Calculated properties

Crystal	Space group	System	Theory	Remark	(+/0) donor level above the valence band [eV]	(+/0) donor level below the conduction band [eV]	(0/-) acceptor level above the valence band [eV]	(0/-) acceptor level below the conduction band [eV]
Al3YN4	Cm	B at an interstitial site, an ordered alloy	r2SCAN with HSE06 band edges	a lower state may be missing; a charge may not be stable; the host's gap may be too narrow	3.10	0.60	3.27	0.44